DFT results

[r²SCAN] TiIr4Zn2Sn (P4/mmm, no. 123): calculated E_gap with SO coupling = 0.00 eV
[r²SCAN] CoPd4Pt (C2/m, no. 12): calculated E_gap with SO coupling = 0.00 eV
[r2SCAN+rVV10] Tl2Mn2VTe6 (C2/m): calculated E_gap with SO coupling = 0.00 eV
[HSE] BaAg3Sb2 (C2/m, no. 12): calculated E_gap with SO coupling = 0.00 eV
[HSE] Pb5Zr4TiO15 (Cm): calculated E_gap with SO coupling = 3.75 eV
[r²SCAN] Ca2Au9Ga3 (C222): calculated E_gap with SO coupling = 0.00 eV
[HSE] Ca2RuInN (P4/mmm, no. 123): calculated E_gap with SO coupling = 0.00 eV
[r2SCAN+rVV10] La2SnSb4 (P-4m2): calculated E_gap with SO coupling = 0.00 eV